According to optB88-vdW, TaNb3S8 (space group Imm2) (at 3 GPa) has a mean density of states in a window of roughly ±0.4 eV centred on E_F of 0.687 states/eV per atom.

According to r2SCAN+rVV10, ordered CoSe0.5S0.5 (space group P-3m1) has a mean density of states in a window of roughly ±0.4 eV centred on E_F of 0.708 states/eV per atom.

At the r2SCAN+D3(BJ)-ATM+SOC level, La3Pd4Cu4 (space group Immm) shows a mean density of states in a window of roughly ±0.4 eV centred on E_F of 0.428 states/eV per atom.

According to vdW-DF, InAl5N5Sb (space group P3m1) has a mean density of states in a window of roughly ±0.4 eV centred on E_F of 0.089 states/eV per atom.

According to optPBE-vdW, CuNiO2 (space group Pmmm) (+1% uniaxial strain along [010]) has a mean density of states in a window of roughly ±0.4 eV centred on E_F of 0.552 states/eV per atom.

According to r²SCAN, Co3PdTe8 (space group C2/m) (+0.8% uniaxial strain along [010]) has a mean density of states in a window of roughly ±0.4 eV centred on E_F of 0.462 states/eV per atom, an energy relative to the unstrained structure of 0.437 meV/atom and a tension-positive uniaxial stress of 0.603 GPa.

At the r²SCAN level, Si7C5Ge2 (space group R3m) (at 2 GPa) shows a mean density of states in a window of roughly ±0.4 eV centred on E_F of 0.159 states/eV per atom.

According to GGA-PBEsol, Os2PO5 (space group I41/amd) (-1% uniaxial strain along [001]) has a mean density of states in a window of roughly ±0.4 eV centred on E_F of 0.115 states/eV per atom and a tension-positive uniaxial stress of -1.334 GPa.

At the r²SCAN level, ZrNbMn2 (space group I41/amd) (spins alternating (001) planes) shows a mean density of states in a window of roughly ±0.4 eV centred on E_F of 0.815 states/eV per atom and a highest spin magnetic moment among all atomic sites of 0.000 μ_B.

At the HSE level, WAs (space group Cmcm) (-1.5% biaxial strain in the (001) plane) shows a mean density of states in a window of roughly ±0.4 eV centred on E_F of 0.427 states/eV per atom, an energy relative to the unstrained structure of 8.001 meV/atom and an average in-plane stress (tensile positive) of -5.397 GPa.

At the r²SCAN level, ScMnSn (space group Pnma) shows a mean density of states in a window of roughly ±0.4 eV centred on E_F of 0.679 states/eV per atom and a highest spin magnetic moment among all atomic sites of 3.659 μ_B.

At the r²SCAN level, Ta11Cr (space group Cmmm) (at 16 GPa) shows a mean density of states in a window of roughly ±0.4 eV centred on E_F of 1.117 states/eV per atom.

According to WC, InCrO2 (space group C2/m) (+1.5% biaxial strain in the (010) plane) has a mean density of states in a window of roughly ±0.4 eV centred on E_F of 0.333 states/eV per atom and a highest spin magnetic moment among all atomic sites of 2.630 μ_B.

According to GGA-PBEsol, CoPd2NiSi4 (space group Pm) (-1% biaxial strain in the (001) plane) has a mean density of states in a window of roughly ±0.4 eV centred on E_F of 0.281 states/eV per atom, an energy relative to the unstrained structure of 2.884 meV/atom and an average in-plane stress (tensile positive) of -3.467 GPa.

According to GGA-PBEsol, Ba2HfBiO6 (space group C2/m) has a mean density of states in a window of roughly ±0.4 eV centred on E_F of 0.198 states/eV per atom.

According to WC, La2MnPt3As4 (space group P-4m2) (no spin) has a mean density of states in a window of roughly ±0.4 eV centred on E_F of 0.704 states/eV per atom.